ferroelectric orthorhombic HfO$_{2}$, Si–Sc complex (SiHf–ScHf), charge -2, spin 1/2, about C1 symmetry, nucleus: O with 3 Hf at 2.07 to 2.18 Å, 2.58 Å from the atom with the most spin / r²SCAN on HSE06 geometries (remark: the electron may be partly the host's own; in a test radical the isotropic part was over 25% off the all-electron value) / isotropic part of the ¹⁷O hyperfine tensor -26.0 MHz / electron–nuclear dipolar coupling constant T for ¹⁷O (A∥ = A$_{iso}$ + 2T) -3.35 MHz
monoclinic ZrO2 [P21/c], Sc on Zr's site next to a vacancy of O, charge 0, spin 1/2, on the O site with 3 Zr at a mean 2.09 Å, about C1 symmetry, nucleus: O with 4 Zr at 2.16 to 2.28 Å, 2.21 Å from the atom with the most spin / HSE06 hybrid DFT / isotropic part of the ¹⁷O hyperfine tensor -5.29 MHz / electron–nuclear dipolar coupling constant T for ¹⁷O (A∥ = A$_{iso}$ + 2T) -1.25 MHz / ¹⁷O quadrupolar coupling constant C$_{Q}$ -0.56 MHz / electric field gradient asymmetry parameter 0.78 / N↑ − N↓ in the atom's Voronoi cell 0.009 electrons / s-orbital spin population in the atom's PAW sphere 0.001 electrons